Simulation summary

When tetragonal KCuMnS2(100) surface [I-4m2, #119] (5.8 Å thick film) is calculated with WC, the maximum local spin moment is 3.997 Bohr magnetons.
We ran PBE+U on a free-standing 2D crystal of MgMnZn2Cl8 and found that its maximum local spin moment is 4.616 Bohr magnetons.
When TiCrV2O8 [C2/m] is calculated with r2SCAN, the maximum local spin moment is 2.870 Bohr magnetons.
We ran PBE on monoclinic Li2CrO3(001) surface [C2/c, #15] (7.0 Å thick film) and found that its maximum local spin moment is 2.001 Bohr magnetons.